First-principles data

| Formula | Space group | Method | Result |
|---|---|---|---|
| La₃Hf₂O₄N₃ | No. 44 | r2SCAN | effective mass of electrons 1.20 mₑ |
| NpOs₂Si₂ | No. 139 | r2SCAN | ε1 at 633 nm 3.8; imaginary part of the dielectric function at 633 nm 14 |